First-principles data

C6HF2N3O6 (space group C2) by DFT-LDA (remark: doubtful: it includes the strain energy of another functional's geometry) → ΔEf -0.43 eV atom⁻¹
Ta2Ag9Ni (space group P4/mmm) by r2SCAN meta-GGA (remark: doubtful) → maximum local spin moment 1.397 μB
Lu2O2Cl5 (space group Cmmm), on the lattice of U2O2Cl5 by r2SCAN+SOC → density of states within about 0.2 eV of the Fermi energy 1.749 states/eV per atom
ordered Mg0.5Hg0.5S (space group Cm), +1% biaxial strain in the (001) plane by HSE06 hybrid DFT → average volume per atom 24.4 Å³ per atom